DFT (r2SCAN) run on intermetallic Ca2RhPt3 (space group R-3m), +4.5% shear strain between [1-100] and [0001] finished: softest optical mode frequency at q = 0 (negative if unstable) = 78.43 1/cm
PET-OMAD-S (machine-learned potential) run on intermetallic ScZrV2Bi2 (space group I4mm) finished: softest optical mode frequency at q = 0 (negative if unstable) = -44.47 1/cm
MACE-MPA-0 (machine-learned potential) run on strontium hafnium selenide (Sr2HfSe4) (space group I4/mmm) finished: softest optical mode frequency at q = 0 (negative if unstable) = -36.13 1/cm
DFT (PBEsol) run on Ru2GaGe (space group Fm-3m) finished: softest optical mode frequency at q = 0 (negative if unstable) = 171.6 1/cm